When Cu8SiS6 in Pmn21 is calculated with HSE, the magnetization M is 0.00 μB/atom.
We ran r²SCAN on Li5Mo7N12 in C2/m and found that its heat of formation is -0.74 eV/atom.
When the (10-10) Ti3V2As3 surface in P6_3/mcm is calculated with r2SCAN+rVV10, the electron work function is 4.64 eV.
We ran r²SCAN on the (11-1) ordered Hf0.5Ti0.5O2 surface in P2/c (remark: with the H2O split) and found that its Ead of H2O on a metal(loid) cation is -1.59 eV and its adsorption energy difference (H2O minus NH3) at a metal or metalloid cation site is -0.06 eV.